We ran HSE06 on the (100) N$_{5}$Sc$_{4}$Y surface [C2/m] (film thickness 9.4 Å) and found that its ionization energy is 4.25 eV.
We ran PBEsol on ordered Mg$_{0.4}$Zn$_{0.6}$O [Cm] and found that its lattice parameter a is 10.67 Å, its b-axis length is 3.238 Å, its c-axis lattice parameter is 7.896 Å and its conventional unit cell angle β is 119.7 degrees.
We ran LDA on I$_{2}$N$_{2}$NbW [Cm] and found that its mean atomic volume is 17.8 Å^3/atom.
We ran PBEsol on a neutral Te-site vacancy (V$_{Te}$) (next to 3 Sc) in a sheet of SbScSeTe$_{2}$ (relative to the pure elements, supercell of 35 atoms) and found that its formation enthalpy is 2.62 eV.